First-principles data

r²SCAN gives LaRu2Ga3 (Cmcm) an absorption cross section per unit volume of a small sphere in water from 400 to 700 nm of 21 μm²/μm³ and an absorption cross section per unit volume of a small sphere in water from 700 to 1350 nm of 5.8 μm²/μm³.
r²SCAN predicts that BaPdGe (P213) has an absorption cross section per unit volume of a small sphere in water from 400 to 700 nm of 18 μm²/μm³ and an absorption cross section per unit volume of a small sphere in water from 700 to 1350 nm of 6.9 μm²/μm³.
r²SCAN predicts that Ca<sub>3</sub>Zn<sub>4</sub>Al<sub>2</sub> intermetallic (C2/m, no. 12) has an absorption cross section per unit volume of a small sphere in water from 400 to 700 nm of 25 μm²/μm³ and an absorption cross section per unit volume of a small sphere in water from 700 to 1350 nm of 4.9 μm²/μm³.
r²SCAN predicts that LiSmSn intermetallic (P6<sub>3</sub>mc, no. 186) has an absorption cross section per unit volume of a small sphere in water from 400 to 700 nm of 18 μm²/μm³ and an absorption cross section per unit volume of a small sphere in water from 700 to 1350 nm of 4.9 μm²/μm³.
r²SCAN predicts that Ba<sub>3</sub>Lu<sub>2</sub>O<sub>7</sub> (barium lutetium oxide) (I4/mmm, no. 139) has an absorption cross section per unit volume of a small sphere in water from 400 to 700 nm of 14 μm²/μm³ and an absorption cross section per unit volume of a small sphere in water from 700 to 1350 nm of 24 μm²/μm³.
r²SCAN predicts that BaCa<sub>2</sub>Zn intermetallic (I4/mmm, no. 139) has an absorption cross section per unit volume of a small sphere in water from 400 to 700 nm of 47 μm²/μm³ and an absorption cross section per unit volume of a small sphere in water from 700 to 1350 nm of 6.1 μm²/μm³.
r²SCAN gives Zr<sub>2</sub>Pt<sub>9</sub>Ge (zirconium platinum germanide) (P4/mmm, no. 123) an absorption cross section per unit volume of a small sphere in water from 400 to 700 nm of 7.8 μm²/μm³ and an absorption cross section per unit volume of a small sphere in water from 700 to 1350 nm of 2.1 μm²/μm³.
r²SCAN predicts that La<sub>4</sub>YC<sub>10</sub> (lanthanum yttrium carbide) (Fmmm, no. 69) has an absorption cross section per unit volume of a small sphere in water from 400 to 700 nm of 59 μm²/μm³ and an absorption cross section per unit volume of a small sphere in water from 700 to 1350 nm of 4.4 μm²/μm³.
r²SCAN predicts that LiPt<sub>2</sub>Al intermetallic (I4/mmm, no. 139) has an absorption cross section per unit volume of a small sphere in water from 400 to 700 nm of 19 μm²/μm³ and an absorption cross section per unit volume of a small sphere in water from 700 to 1350 nm of 4.4 μm²/μm³.
r²SCAN predicts that Mg<sub>6</sub>AgSn intermetallic (P4/mmm, no. 123) has an absorption cross section per unit volume of a small sphere in water from 400 to 700 nm of 10 μm²/μm³ and an absorption cross section per unit volume of a small sphere in water from 700 to 1350 nm of 2.5 μm²/μm³.
r²SCAN gives La<sub>6</sub>RuGa<sub>2</sub> intermetallic (P-62m, no. 189) an absorption cross section per unit volume of a small sphere in water from 400 to 700 nm of 14 μm²/μm³ and an absorption cross section per unit volume of a small sphere in water from 700 to 1350 nm of 4.6 μm²/μm³.
r²SCAN gives Y<sub>4</sub>CuZn<sub>3</sub> intermetallic (P4/mmm, no. 123) an absorption cross section per unit volume of a small sphere in water from 400 to 700 nm of 18 μm²/μm³ and an absorption cross section per unit volume of a small sphere in water from 700 to 1350 nm of 8.0 μm²/μm³.